First-principles data

Within DFT-r2SCAN, RhAu2Ga8 (C2/m) is found to have a Bader partial charge averaged over Rh sites of -0.96 e, a Bader partial charge averaged over Au sites of -0.98 e and a Bader partial charge averaged over Ga sites of 0.37 e. Within DFT-r2SCAN, tetragonal CaNiZnSi₂ (I-4m2) is found to have an unsigned quadrupole coupling constant (QCC) of Ni of 1.78 MHz, a highest zero-field quadrupole resonance frequency of the Ni nuclei of 0.892 MHz, a V_zz(Zn) of -0.91 ×10²¹ V/m², an EFG asymmetry (Zn) of 0.00, an unsigned quadrupole coupling constant (QCC) of Zn of 2.67 MHz and a highest zero-field quadrupole resonance frequency of the Zn nuclei of 0.802 MHz. monoclinic Y₆Pt₂Te₃Se (C2/m) was studied in r2SCAN+rVV10, where its L* (CIELAB colour) equals 60, its colour parameter a* equals -2, its b* value equals -7 and its CIELAB chroma equals 7. tetragonal ScMn₄Si₂ (P4₂/mnm) was studied in DFT-r2SCAN, where its net magnetic moment μ equals 0.00 μB per atom.